Computed values

Task: estimate the r2SCAN+rVV10 result for an O atom (in C4H10O2Sb; bonded to C and Sb; one of 2 alike) of the adsorbed product of the step N-H* + Sb(OEt)3 → N-Sb(OEt)2* + EtOH on β-Si3N4(0001) with 6.0 NH2 and 6.0 NH per nm² (coverage 0.67 per nm²) (remark: the product may have lower forms).
Answer: bond length O-C 1.43 Å, bond length O-Sb 1.97 Å and height above the adsorbate-free surface's top heavy atom 2.4 Å

Task: estimate the DFT (r2SCAN) result for Cr_i migration in cubic gallium monophosphide (path: the lowest for long-range travel, charge +1) (remark: not checked against measurements).
Answer: migration barrier 0.74 eV, migration volume (positive if pressure raises the barrier) 5.6 Å³, slope of the migration barrier with tensile biaxial strain in the (001) plane -35 meV/%, slope of the migration barrier with tensile strain under uniaxial stress along [110] (minimum over orientations) -31 meV/% and slope of the migration barrier with tensile strain under uniaxial stress along [110] (maximum over orientations) -3 meV/%

Q: What does rev-vdW-DF2//r2SCAN+rVV10 give for the reaction F* + H* → HF(g) (recombinative desorption) at facing atoms of two dimer rows (Si-F and Ge-H) on otherwise H-covered Si(001)-2×1 (2.36 nm² cell) (remark: r2SCAN+rVV10 missed its lab check on barriers; a state with two lone dangling bonds may have a lower, spin-polarized form)?
A: The activation barrier is 2.61 eV, the reverse barrier (from the adsorbed products) is 0.06 eV and the overall barrier (largest rise from any state to a later one, desorption included) is 2.96 eV.

Q: What does r2SCAN+rVV10 give for the band of the symmetric C-H stretch of CH3 bonded to Si (the lower in wavenumber of 2 such; one mode per cell) at the reacting site after the step SiMe3Cl → SiMe3* + Cl* on bare (-111) surface of monoclinic HfO2 (slab model with a cell area of 1.3 nm²) (remark: not checked against measurements; the product may have lower forms)?
A: The infrared intensity (per cell, field normal to the surface) is 2.4 km/mol.

Q: What does DFT (r2SCAN) give for F added to a Si dangling bond backed by two C and one N, near the interface between nitrided SiO2 and the (11-20) face of 4H-SiC (0.7 Å into the 4H-SiC from interface 1) (remark: one site in one model; the site was built around H, so may be tight; a lower structure may be missing; not checked against measurements)?
A: The passivation reaction energy (negative if exothermic) exchanging atoms with F2 molecules (Fermi level at mid-gap of 4H-SiC) is -5.89 eV and the passivation reaction energy (negative if exothermic) from HF, releasing 1/2 H2 (Fermi level at mid-gap of 4H-SiC) is -3.07 eV.

Task: estimate the DFT (r2SCAN) result for interstitial H in amorphous In-Si oxide (In:Si = 5:1) (mean over O sites bonded to 3 In + 1 Si) (remark: a learned potential made the glass; not checked against measurements).
Answer: energy relative to the average O site (charge +1) 0.83 eV

Q: What does optB86b-vdW on r2SCAN geometries give for vacancy-mediated migration of Ti in intermetallic ScAl [Pm-3m] (on the Al sublattice, in a pair with one Al vacancy) (remark: not checked against measurements)?
A: The solute-vacancy binding energy (positive if they attract) is -0.07 eV.

Task: estimate the hybrid DFT (HSE06) result for platinum atom replacing sulfur in a free-standing 1T-HfS2 monolayer.
Answer: most stable charge with Fermi level in mid gap 0.00 e, highest stable charge 2 e and lowest stable charge 0.00 e

Q: What does r2SCAN ΔSCF on r2SCAN+rVV10 geometries give for a surface Ru atom (bonded to 9 Ru, and to O of the adsorbate; 1.2 Å below the adsorbate-free surface's top heavy atom) beside intact adsorbed Si(nPr)(OMe)3 on Ru(0001), with a quarter layer of O in hcp hollows (2×2) (coverage 0.57 per nm²) (remark: its lab check passed, but had no case like this)?
A: The core-level Ru 3d5/2 binding energy (from the Fermi level, calibrated to one measured line) is 279.62 eV, the core-level Ru 3d5/2 binding-energy shift (relative to the substrate's own line) is -0.37 eV, the initial-state part of the Ru 3d5/2 shift (relative to the substrate's own line) is -0.31 eV and the final-state (screening) part of the Ru 3d5/2 shift (relative to the substrate's own line) is -0.06 eV.

Q: What does B3LYP-D4/C-PCM give for the aqueous cleavage of the Si-O bond of Si(OH)3-OAs(OH)2 (a cluster model of arsenic-doped oxide) by HF2⁻ with NH4⁺ (microsolvated by 3 additional H2O, c(preassociated etchant) = 1 mol/L, associative path) (remark: this method missed its lab check)?
A: The Gibbs energy rise at 25 °C (between the two points that set ωB97M-V's barrier) is 41.9 kJ/mol.

Task: estimate the PBE0-D3(BJ)/SMD//B3LYP-D4 result for the aqueous cleavage of the Ti-O bond of Ti(OH)3-OTi(OH)3 (a cluster model of TiO2) by NH3 (3 further explicit waters, etchant at 1 mol/L, a path on which the metal first binds the new group) (remark: this method missed its lab check; includes the metal's uptake of water; the metal may hold too few waters; forms with a further bridge, which can be much lower, were left out).
Answer: Gibbs energy of the intermediate relative to the separated reactants (with the bond whole and a new group other than water on the metal, 25 °C) 15.0 kJ/mol, Gibbs energy of the second transition state relative to the separated reactants (Ti-O breaks, 25 °C) 50.9 kJ/mol and Gibbs energy of the product complex relative to the separated reactants (25 °C) 44.3 kJ/mol

Task: estimate the LC-ωPBE-D3(BJ)/SMD//B3LYP-D4 result for the aqueous cleavage of the Hf-N bond of Hf(NH2)3-NHHf(NH2)3 (a cluster model of a nitrogen-rich nitride of Hf) by OH⁻ (explicit solvation by 3 extra waters, 1 molar etchant, hydrolytic mechanism) (remark: this method missed its lab check; includes the metal's uptake of water; the metal may hold too few waters; forms with a further bridge, which can be much lower, were left out).
Answer: Gibbs energy of the reactant complex relative to the separated reactants (25 °C) -345.6 kJ/mol and Gibbs energy of the transition state relative to the separated reactants (Hf-N breaks, 25 °C) -290.1 kJ/mol

Q: What does r2SCAN+rVV10//rev-vdW-DF2 give for the splitting of surface-bound MoO2Br2 into adsorbed MoOBr2 and one oxygen adatom on the silicon-terminated (110) face of Mo3Si precovered with 7.4 chlorine atoms per square nanometer (periodic surface cell of 1.35 square nanometres) (remark: the same calculation in rev-vdW-DF2 missed its lab check on clean surfaces' barriers; the layer rearranges into a higher form than its reference, and a lower one may exist; the saddle has no imaginary mode on a rigid slab)?
A: The activation barrier from the adsorbed reactant is 0.54 eV.

Task: estimate the DFT (r2SCAN) result for defect complex V_O + 2 H near the heterointerface of an amorphous HfO2 film on amorphous SiO2 (z = 5.5 Å into amorphous HfO2, with z = 0 at interface 1) (remark: one site in one model; the same calculation in HSE06 missed its lab check).
Answer: transition level above valence band of amorphous HfO2 (+2/0) 2.83 eV

Task: estimate the ωB97M-V with measured sublimation enthalpies result for the reaction Ir(hfac)(CO)2(g) + 15/2 O3(g) → Ir(s) + 5/2 CF2O(g) + 9/2 CO2(g) + 15/2 O2(g) + HF(g) (hfac: hexafluoroacetylacetonate) (remark: this method missed its lab check).
Answer: reaction enthalpy at 298 K -31.32 eV

Task: estimate the hybrid DFT (HSE06) result for interstitial O near the interface of amorphous Al2O3 on amorphous SiO2 (2.6 Å into the amorphous Al2O3 from interface 1, bonded to 1 Al + 1 Si at charge +1, bonded to 1 Al + 1 Si at charge -2) (remark: one site in one model; a metastable level; the glass itself may hold the carrier; the defect moves or rebonds away from this site; this method missed its lab check).
Answer: transition level above valence band of amorphous Al2O3 (+1/0) 0.99 eV, transition level below conduction band of amorphous Al2O3 (+1/0) 4.45 eV, transition level above valence band of amorphous SiO2 (+1/0) 1.51 eV and transition level below conduction band of amorphous SiO2 (+1/0) 5.96 eV

Q: What does DD-PBE0 on HSE06 geometries give for a C dopant on an O site complexed with a Li dopant on a Ga site (C_O–Li_Ga) in β-gallium sesquioxide (charge +1, spin 1/2, on the Ga site with 6 O at a mean 2.00 Å and the O site with 4 Ga at a mean 2.01 Å, about Cs symmetry, nucleus: Ga with 3 O at 1.83 to 1.84 Å and 1 C at 2.01 Å, 2.01 Å from the atom with the most spin) (remark: this charge is never the stable one)?
A: The quadrupole coupling eQVzz/h of ⁶⁹Ga is -24.3 MHz and the net spin on the atom (in its Voronoi cell) is 0.034 electrons.

Task: estimate the hybrid DFT (HSE06) result for a Zn dopant on a Ga site complexed with a Ga vacancy (Zn_Ga–V_Ga) in cubic gallium monoarsenide (total spin moment of 2 μB in the 0 charge state and 1 μB in the -1 charge state) (remark: the same atoms are lower as another defect; it has rearranged away from the named sites; one vibration describes it poorly; such values missed their lab check).
Answer: Huang Rhys factor (charge 0, from the geometry of charge -1) 37, effective phonon energy (charge 0, along the 0/-1 configuration coordinate) 12 meV, Huang Rhys factor (charge -1, from the geometry of charge 0) 40, effective phonon energy (charge -1, along the 0/-1 configuration coordinate) 14 meV and emission width at 0 K (electron capture at charge 0) 0.07 eV

Q: What does DFT (r2SCAN) give for an O atom (bonded to 2 In and 1 Ga; to 2 In, 1 Ga and 1 Zn without the defect; 2.74 Å from the defect) at an O vacancy (charge 0; the missing O was bonded to 1 Ga and 2 Zn; nearest metals Ga at 1.4 Å, Zn at 1.5 Å, Zn at 2.1 Å, Zn at 3.1 Å and In at 3.5 Å) in amorphous In-Ga-Zn-O (In:Ga:Zn = 2:1:3) (remark: not checked against measurements; a learned potential made the glass; with the core hole its sign may differ)?
A: The initial-state O 1s binding-energy shift (relative to its element's mean in the defect-free film) is 0.02 eV and the initial-state O 1s binding-energy shift (relative to the same atom without the defect) is -0.39 eV.

Q: What does rev-vdW-DF2 give for the reaction 22/7 Mo5Si3(s) + Mo(C6H6)2(g) → 33/7 MoSi2(s) + 12 MoC(s) + 6 H2(g) (remark: this method missed its lab check, putting depositions too far uphill)?
A: The electronic reaction energy is -4.18 eV, the reaction free energy with each gas at 1 bar (200 °C) is -7.85 eV, the reaction free energy with each gas at 1 bar (300 °C) is -8.28 eV and the reaction free energy with each gas at 1 bar (400 °C) is -8.75 eV.

Task: estimate the r2SCAN on r2SCAN+rVV10 geometries result for the reaction Na-O + NH3 → Na-NH2 + H-O of one molecule with one Na-O bond in Na2Si2O5 (amorphous) (at a representative 2.24 Å Na–O bond, with the attacked Na coordinated by 5 O, and the leaving O by 1 Si and 3 Na at 86°, 116° and 120° to that bond) (remark: not checked against measurements; a learned potential made the glass; other bonds change too; the search is unsure in glasses with a metal; includes a lasting rearrangement of the glass).
Answer: energy of the molecule beside the bond before it reacts (relative to the free gas and the empty glass) 0.31 eV

Q: What does RPBE//rev-vdW-DF2 give for the reaction Al(CH2CHCH2)(CH3)* → Al(CH3)* + CH2CHCH2* on Al-terminated NiAl(100) (remark: this method puts whole depositions too far uphill)?
A: The reaction energy (each species adsorbed separately) is -1.22 eV.

Task: estimate the RPBE result for diffusion of the pair of substitutional Ge and a vacancy on Al sites along the Σ5 (310)[001] symmetric tilt grain boundary in L12 Al3Sc (remark: not checked against measurements).
Answer: migration barrier (along [001]) 1.37 eV, migration barrier (along [1-30]) 2.10 eV, migration barrier in the easiest direction minus the bulk's 0.31 eV and migration barrier in the easiest direction minus the bulk's, plus the segregation energy -1.08 eV

Q: What does harmonic transition-state theory on optB88-vdW//rev-vdW-DF2 give for the Al(CH3)3* → Al(CH3)2* + CH3* step on a mixed Al/Rh-terminated RhAl(110) slab carrying 11.9 co-adsorbed F per nm² (periodic surface cell of 1.01 square nanometres) (remark: the same calculation in rev-vdW-DF2 missed its lab check on clean surfaces' barriers; the surface itself rearranges; the layer rearranges into a lower form than its reference; an adsorbed state may be short-lived; it may split as it lands; the layer has a lower arrangement that the search missed; the saddle has no imaginary mode on a rigid slab; counts from the reactant's rearranged layer; may include a further rebuilding of the surface; may be too fast, as any rise to the separated fragments isn't counted)?
A: The log10 of the forward rate constant in s⁻¹ (200 °C) is 12.6, the log10 of the forward rate constant in s⁻¹ (300 °C) is 12.6 and the log10 of the forward rate constant in s⁻¹ (400 °C) is 12.5.

Task: estimate the PBEsol ΔSCF on r2SCAN+rVV10 geometries result for a C atom (in C3H9Si; bonded to 3 H and Si; one of 3 alike) of reacted SiMe3Cl (split into C3H9Si (on F) and Cl (on Zn)) on wurtzite ZnO(10-10) bearing 11.9 F per nm² after fluorination (surface coverage 0.75 nm⁻²) (remark: its lab check passed, but had no case like this; the surface is metastable, as it has a lower form; other products may be lower).
Answer: core-level C 1s binding energy (from the vacuum level of the adsorbate-free surface, calibrated to one measured line) 289.93 eV

Task: estimate the DD-PBE0 on HSE06 geometries result for Ge on C's site next to S on C's site in C [Fd-3m] (charge -1, spin 1/2, about Cs symmetry).
Answer: net spin on all the C atoms 0.73 electrons, net spin on all the Ge atoms 0.01 electrons and net spin on all the S atoms 0.26 electrons

Task: estimate the DFT (r2SCAN) result for a Cd interstitial (Cd_i) in nickel monosilicide (NiSi) [Pnma] (remark: not checked against measurements; it pushes an atom of Ni off its site).
Answer: solution energy (against bulk Cd) 3.56 eV

Q: What does hybrid DFT (HSE06) give for a substitutional Ge impurity complexed with a substitutional Te impurity (Ge_Si–Te_Si) in c-elemental silicon (total spin moment of 1 μB in the +1 charge state and 0 μB in the 0 charge state) (remark: depends on the cell's size; from an extrapolated curve; such barriers missed their lab check, and real ones can be far lower)?
A: The classical capture barrier from the configuration-coordinate curves (electron capture at charge +1) is 0.33 eV.

Task: estimate the DFT (r2SCAN) result for a C dopant on an O site complexed with a Li interstitial (C_O–Li_i) in quartz (silicon(IV) oxide) [P3_221] (net charge -1 e) (remark: such values missed their lab check).
Answer: initial-state Si 2p binding-energy shift from the perfect crystal (one atom 0.7 Å from the defect's centre) -1.65 eV, initial-state O 1s binding-energy shift from the perfect crystal (one atom 1.1 Å from the defect's centre) -0.69 eV, initial-state O 1s binding-energy shift from the perfect crystal (one atom 1.8 Å from the defect's centre, the lower in value of 2 sorts there) -1.33 eV, initial-state O 1s binding-energy shift from the perfect crystal (one atom 1.8 Å from the defect's centre, the higher in value of 2 sorts there) -1.19 eV, initial-state O 1s binding-energy shift from the perfect crystal (one atom 2.7 Å from the defect's centre) -3.59 eV and initial-state O 1s binding-energy shift from the perfect crystal (one atom 3.3 Å from the defect's centre) -1.02 eV

Task: estimate the PBEsol (partly with r2SCAN force constants) + T-matrix result for a Li dopant on a C site (Li_C) in 4H-carborundum (4H, C k site, -1 charge state, off-center Li, resembling a vacancy–interstitial pair) (remark: not checked against measurements; the defect's scattering is probably a little low; a charged defect's resonance can depend on the cell's size; from a small supercell, whose images affect the defect strongly).
Answer: lowest resonant phonon-scattering frequency (sharp or broad, from the scattering phase shifts) 6.4 THz

Task: estimate the harmonic transition-state theory on RPBE//rev-vdW-DF2 result for SiH4(ad) → SiH3(ad) + H(ad) on Co/Si-terminated CoSi(100) precovered with CO at 3.4 × 10¹⁴ cm⁻² (periodic surface cell of 1.17 square nanometres).
Answer: log10 of the backward rate constant in s⁻¹ (300 °C, per site at unit coverages) 10.1 and log10 of the reaction probability per collision from the gas (300 °C, if the layer doesn't block it) -0.1

Q: What does HSE06-D3(BJ)//r2SCAN+rVV10 give for the etch step (*Ge)(*GeH)2Ge• + NF3(g) → (*Ge)(*GeH)2GeF + NF2(g) (the dangling bond taking F from NF3) on Ge(110) with a monolayer of H (one on each outermost Ge atom) (lateral cell size: 1.36 nm²) (remark: not checked against measurements)?
A: The adsorption energy before reaction (negative if bound) is -0.12 eV, the reaction energy (from the separated reactants to the separated products) is -2.30 eV, the reaction energy (from the separated reactants to the adsorbed products, before desorption) is -2.41 eV and the desorption energy of the gaseous product is 0.11 eV.